First-principles data

* the gas-phase protolysis InF2I + HI → InFI2 + HF: ωB97X-D3(BJ) new In–I bond length in the first product 2.58 Å, first-product Mayer bond order for the newly created In–I bond 1.13, Hirshfeld partial charge on the In atom of the first product 0.58 e, distance between the newly bonded H and F atoms in the second product 0.93 Å, Mayer bond order (MBO) of the newly formed H–F bond in the second product 0.97